r2SCAN+rVV10 gives C20H24Cl4N6Zn2 (P-1) an average N Bader charge of -1.34 e, an average H Bader charge of 0.09 e, an average Zn Bader charge of 1.18 e, an average C Bader charge of 0.31 e and an average Cl Bader charge of -0.68 e.